DFT results

orthorhombic Fe$_{5}$Co$_{5}$PtNi in Imm2 | r2SCAN meta-GGA | length of lattice vector a: 3.996 Å | lattice constant b: 4.001 Å | lattice constant c: 17.65 Å
β-Ta$_{2}$N, chromium dopant on a tantalum site, 1 in every 18 substituted | r2SCAN meta-GGA | length of lattice vector a: 5.270 Å | lattice constant c: 4.918 Å | mean dopant–neighbour distance over the 3 closest atoms: 2.089 Å | change in average atomic volume: -0.972 %
W2NbGe2Si4 in Fmm2 | r2SCAN meta-GGA | length of lattice vector a: 4.629 Å | lattice constant b: 8.037 Å | lattice constant c: 13.87 Å | ρ$_{calc}$: 9.247 g/cm3 | average nearest-neighbor distance: 2.641 Å | average bond length from Nb to its 10 closest atoms: 2.671 Å
monoclinic La$_{2}$C$_{2}$N$_{4}$O in C2/c, bromine dopant on an oxygen site, 1 in every 6 substituted | HSE06 hybrid DFT | length of lattice vector a: 13.71 Å | lattice constant b: 6.245 Å | lattice constant c: 6.334 Å | mean dopant–neighbour distance over the 4 closest atoms: 2.906 Å | change in average atomic volume: 4.029 %